Calculated properties

At the AM05 level, Ag4Al (Immm) shows a volume of 16.3 Å³ per atom. At the HSE06 hybrid DFT level, Mg2GaAl2 (P2/m) (remark: doubtful: it includes the strain energy of another functional's geometry) shows a formation energy of -0.02 eV per atom. At the HSE06 hybrid DFT level, Ti2Mo (I4/mmm) shows a theoretical band gap of 0.00 eV. According to MACE-MPA-0 (machine-learned potential), LaCoNiAs2 (I-4m2) ([001] axis strained uniaxially by -3%) (remark: without LO-TO splitting) has a highest zone-center phonon frequency of 231 cm⁻¹. At the DFT (PBEsol) level, ordered Ga0.5Al0.5P0.75As0.25 (P3m1) shows a lowest optical phonon at the zone centre (negative if imaginary) of 54.47 cm⁻¹. At the vdW-DF-cx level, SrHgSi (P63/mmc) shows a volume of 25.6 Å³ per atom. According to PET-MAD-S 1.6 (machine-learned potential), ordered YZrZn0.5Cd1.5 (I4mm) has a volume of 22.9 Å³ per atom. According to SCAN, Cs2MoCl5 (P4/mmm) (remark: not the ground state) has a net magnetic moment of 0.38 μB per atom. At the DFT-LDA level, BaPdSiGe2 (I4mm) (+1% biaxial strain parallel to (100)) shows a volume of 20.2 Å³ per atom. At the SCAN+rVV10 level, Na6OSI2 (Fm-3m) shows a volume of 23.6 Å³ per atom. At the WC level, Cs2NaLiZn2Se4 (C222) shows a volume of 26.2 Å³ per atom. At the PET-OMat-S (machine-learned potential) level, MgZn2WN4 (I-42m) shows a shear modulus (Hill average) of 59.92 GPa, a Young's modulus (Hill average) of 156.1 GPa, an elastic constant C11 of 191.6 GPa, an elastic constant C12 of 102.7 GPa, an elastic constant C13 of 106.0 GPa and an elastic constant C33 of 172.9 GPa. At the DFT-LDA level, Mo2RhPt (Pmmm) shows a density of states within about 0.2 eV of the Fermi level of 0.744 states/eV per atom and a mean Fermi velocity of 4.283 10⁵ m/s. At the DD-RSH-CAM+SOC level, HgNO2 (P21/c) (at a pressure of 6 GPa) shows a theoretical smallest direct gap of 2.703 eV. At the r2SCAN meta-GGA level, Co2NiAl (P4/mmm) (-1% uniaxial strain along [110]) shows a lattice constant a of 3.412 Å, a lattice constant c of 3.845 Å, a density of 7.551 g/cm³, a mean distance to the nearest neighbour of 2.400 Å, a shortest distance from Al to its first shell of neighbours of 2.400 Å and a longest distance from Al to its first shell of neighbours of 2.570 Å. According to rVV10, SnGeBi2Te5 (R3m) (remark: without LO-TO splitting) has a highest zone-center phonon frequency of 161 cm⁻¹. At the PET-OMat-S (machine-learned potential) level, Ca2SiSe2S2 (Cc) shows a bulk modulus of 33 GPa. According to DFT (PBEsol), BaCrNiAs2 (I-4m2) (at a pressure of 4 GPa) has a net magnetic moment of 0.37 μB per atom. At the LDA (VWN) level, A15 Ta shows a density of states within about 0.2 eV of the Fermi level of 1.105 states/eV per atom. At the PET-OMat-S (machine-learned potential) level, Ti3Ru3BP2 (P-62m) (remark: without LO-TO splitting) shows a highest zone-center phonon frequency of 511 cm⁻¹. According to HSE06 hybrid DFT, NbCoCu4 (F-43m) has a lowest optical phonon at the zone centre (negative if imaginary) of 63.50 cm⁻¹. According to r2SCAN meta-GGA, Ag2ZnI4 (I-4) has a formation energy of -0.62 eV per atom. At the optB88-vdW level, LiZnH3 (R-3c) shows a hole mass (harmonic mean over directions) of 2.273 m_e, a shear modulus (Hill average) of 14.47 GPa, a Young's modulus (Hill average) of 36.40 GPa, a highest zone-centre vibration of the computed cell of 1638 cm⁻¹, a Poisson's ratio (Hill average) of 0.258 and a longitudinal speed of sound in a polycrystal of 4.184 km/s. At the OFR2 level, CsCl-type TiRu ([111] axis strained uniaxially by -1.5%) shows a density of states within about 0.2 eV of the Fermi level of 0.234 states/eV per atom, a mean Fermi velocity of 7.267 10⁵ m/s, an energy relative to the unstrained cell of 2.861 meV/atom and a uniaxial stress, positive in tension of -3.913 GPa. At the PET-MAD-S 1.6 (machine-learned potential) level, SrCuGe (P63/mmc) ((11-20) in-plane biaxial strain of +1.6%, no out-of-plane cell relaxation) shows an energy relative to the unstrained cell of 4.586 meV/atom and a mean in-plane stress, positive in tension of 1.908 GPa. At the r2SCAN meta-GGA level, Cs3ReO4 (I-42m) shows a static dielectric constant of 9.3. According to SevenNet-0 (machine-learned potential), Ba3LaO4 (C2/m) (-3% biaxial strain parallel to (001)) (remark: without LO-TO splitting) has a highest zone-center phonon frequency of 327 cm⁻¹. At the r2SCAN meta-GGA level, zinc-blende Si0.5Ge0.5 (+2.4% biaxial strain parallel to (110)) shows a lowest optical phonon at the zone centre (negative if imaginary) of 391.7 cm⁻¹, a mean lattice thermal conductivity at 300 K of 106.9 W/(m K) and a mean lattice thermal conductivity at 300 K with a single isotope of each element of 160.9 W/(m K). At the N12 level, Be2Zn (Fd-3m) shows a Drude plasma energy (mean over directions) of 4.902 eV, a resistivity times mean free path, ρλ (mean over directions) of 18.71 10⁻¹⁶ Ω m², a Poisson's ratio (Hill average) of 0.149, a longitudinal speed of sound in a polycrystal of 7.615 km/s, a transverse speed of sound in a polycrystal of 4.890 km/s and an elastic Debye temperature of 745.8 K. At the r²SCAN+rVV10 level, HfZrPtS6 (Cm) shows a mean distance from the S site to its 3 nearest neighbours of 2.508 Å. According to DFT (PBEsol), TaNi2Si2 (I4/mmm) has a bulk modulus of 218 GPa. According to HSE06 hybrid DFT, RuPdAs (P4/nmm) has a theoretical band gap of 0.00 eV.